| crystal | space group | case | functional | remark | result |
|---|---|---|---|---|---|
| SnInAg₂ | - | (010) film, ~10 Å thick, indexed on the ordered crystal's axes, outermost In replaced by Al | DFT-PBEsol | doubtful | density of states N(E) averaged over approximately EF ± 0.2 eV 0.414 states/eV per atom |
| Bi3Se4 | R-3m | S substituting for Se (6-fold site), 6.25% S | DFT (LDA) | doubtful | density of states N(E) averaged over approximately EF ± 0.4 eV 0.344 states/eV per atom |